Calculated properties

Zr(CH3)2Cp2 adsorbed on Si-terminated ZrSi2(021) (axes c < a < b) by detailed balance with unit sticking on rev-vdW-DF2 (remark: this method missed its lab check on binding energies) => log₁₀ of the desorption rate coefficient in s⁻¹ at 200 °C 6.2, log₁₀ of the desorption rate coefficient in s⁻¹ at 300 °C 8.3, log₁₀ of the desorption rate coefficient in s⁻¹ at 400 °C 9.8
SiF4(ads) on the mixed Si–Ti termination of C54-TiSi2(131) (unit cell edges a < b < c) by detailed balance with unit sticking on r2SCAN+rVV10//rev-vdW-DF2 (remark: the same calculation in rev-vdW-DF2 missed its lab check on binding energies) => log₁₀ of the desorption rate coefficient in s⁻¹ at 200 °C 9.0, log₁₀ of the desorption rate coefficient in s⁻¹ at 300 °C 10.0, log₁₀ of the desorption rate coefficient in s⁻¹ at 400 °C 10.6
AlCl3 adsorbed on Al-terminated Ni2Al3(10-11) by detailed balance with unit sticking on rev-vdW-DF2 (remark: this method missed its lab check on binding energies) => log₁₀ of the desorption rate coefficient in s⁻¹ at 200 °C -10.1, log₁₀ of the desorption rate coefficient in s⁻¹ at 300 °C -5.5, log₁₀ of the desorption rate coefficient in s⁻¹ at 400 °C -2.4
HCHO adsorbed on Al-terminated D023-ZrAl3(110) by detailed balance with unit sticking on r2SCAN+rVV10//rev-vdW-DF2 (remark: the same calculation in rev-vdW-DF2 missed its lab check on binding energies) => log₁₀ of the desorption rate coefficient in s⁻¹ at 200 °C -3.3, log₁₀ of the desorption rate coefficient in s⁻¹ at 300 °C 0.1, log₁₀ of the desorption rate coefficient in s⁻¹ at 400 °C 2.5
AlH2(dmap) adsorbed on Al-terminated NiAl(100), dmap: 1-dimethylamino-2-propoxide by detailed balance with unit sticking on optB88-vdW//rev-vdW-DF2 (remark: the same calculation in rev-vdW-DF2 missed its lab check on binding energies) => log₁₀ of the desorption rate coefficient in s⁻¹ at 200 °C -15.1, log₁₀ of the desorption rate coefficient in s⁻¹ at 300 °C -9.2, log₁₀ of the desorption rate coefficient in s⁻¹ at 400 °C -5.1
HCl adsorbed on η2-CuAl(001) terminated by Al and Cu (axes b < c < a) by detailed balance with unit sticking on rev-vdW-DF2 (remark: this method missed its lab check on binding energies) => log₁₀ of the desorption rate coefficient in s⁻¹ at 200 °C 11.0, log₁₀ of the desorption rate coefficient in s⁻¹ at 300 °C 11.5, log₁₀ of the desorption rate coefficient in s⁻¹ at 400 °C 11.9
CH3* on Ir(100) by detailed balance with unit sticking on RPBE//rev-vdW-DF2 (remark: the same calculation in rev-vdW-DF2 missed its lab check on binding energies) => log₁₀ of the desorption rate coefficient in s⁻¹ at 200 °C -1.0, log₁₀ of the desorption rate coefficient in s⁻¹ at 300 °C 2.0, log₁₀ of the desorption rate coefficient in s⁻¹ at 400 °C 4.2
CH3CHCH2 adsorbed on Pt(111) by detailed balance with unit sticking on optB88-vdW//rev-vdW-DF2 (remark: the same calculation in rev-vdW-DF2 missed its lab check on binding energies) => log₁₀ of the desorption rate coefficient in s⁻¹ at 200 °C 2.6, log₁₀ of the desorption rate coefficient in s⁻¹ at 300 °C 5.2, log₁₀ of the desorption rate coefficient in s⁻¹ at 400 °C 7.0